Simulation summary

Compound & Symmetry & Case & Theory & Film thickness t between the outermost non-hydrogen atom centers [Å] & Shortest distance between non-H atoms [Å] \\
\hline
SnSi2Ge3(100) & I-4m2, #119 & 6.1 Å layer with hydrogen surface passivation & DFT (PBE) & 4.173 & 2.406 \\
SnSi3(11-20) & R3m, #160 & 12.2 Å layer with hydrogen surface passivation & DFT (PBE) & 10.53 & 2.364 \\
zinc-blende tin carbide(110) & - & 7.2 Å layer with hydrogen surface passivation & r2SCAN meta-GGA & 5.348 & 2.164 \\
SnGe(11-20) & P3m1, #156 & 8.6 Å layer with hydrogen surface passivation & DFT (PBEsol) & 6.866 & 2.446 \\
hexagonal diamond silicon(0001) & P6_3/mmc, #194 & 12.6 Å layer with hydrogen surface passivation & DFT (PBEsol) & 10.22 & 2.340 \\
GeSiC2(110) & I-42d, #122 & 9.5 Å layer with hydrogen surface passivation & DFT (PBE) & 7.948 & 1.872 \\
Sn2GeSi(11-20) & R3m, #160 & 8.7 Å layer with hydrogen surface passivation & DFT (PBE) & 6.510 & 2.607 \\
SnGe2(11-20) & P-3m1, #164 & 4.3 Å layer with hydrogen surface passivation & DFT (PBE) & 2.231 & 2.464 \\
GeSi5(010) & Imm2, #44 & 17.4 Å layer with hydrogen surface passivation & DFT (PBEsol) & 15.48 & 2.346 \\
Ge3Sn(110) & C2/m, #12 & 8.0 Å layer with hydrogen surface passivation & DFT (PBEsol) & 8.063 & 2.444 \\
hexagonal-diamond germanium(11-20) & - & 12.2 Å layer with hydrogen surface passivation & DFT (PBE) & 10.03 & 2.460 \\
wurtzite SiGe(11-20) & - & 5.9 Å layer with hydrogen surface passivation & DFT (PBE) & 3.875 & 2.404 \\
lonsdaleite (carbon) & - & (0001) facet, 8.3 Å layer with hydrogen surface passivation & r2SCAN meta-GGA & 6.733 & 1.527 \\
4H-silicon carbide(10-10) & - & 10.7 Å layer with hydrogen surface passivation & DFT (PBE) & 9.819 & 1.887 \\
GeSi3 & P21/m & (010) surface, 7.8 Å film, hydrogen-capped & DFT (PBE) & 5.956 & 2.356 \\
Ge4Si(100) & C2/m, #12 & 5.8 Å layer with hydrogen surface passivation & DFT (PBE) & 4.622 & 2.420 \\
Si3GeSn2(100) & I-4m2, #119 & 6.2 Å layer with hydrogen surface passivation & DFT (PBEsol) & 4.174 & 2.395 \\
SiSn(110) & F-43m, #216 & 6.4 Å layer with hydrogen surface passivation & DFT (PBE) & 4.223 & 2.604 \\
SnSiGe2(11-20) & R3m, #160 & 4.1 Å layer with hydrogen surface passivation & DFT (PBEsol) & 2.142 & 2.390 \\
GeSi4(100) & C2/m, #12 & 16.9 Å layer with hydrogen surface passivation & DFT (PBE) & 15.81 & 2.350 \\
Ge3Si(10-10) & P6_3mc, #186 & 3.5 Å layer with hydrogen surface passivation & DFT (PBE) & 2.254 & 2.414 \\
GeSi2(100) & C2/m, #12 & 11.8 Å layer with hydrogen surface passivation & DFT (PBE) & 9.748 & 2.358 \\
SnGeSi(100) & C2/m, #12 & 18.6 Å layer with hydrogen surface passivation & DFT (PBEsol) & 16.42 & 2.351 \\
Si2GeSn(11-20) & R3m, #160 & 6.1 Å layer with hydrogen surface passivation & DFT (PBEsol) & 4.292 & 2.361 \\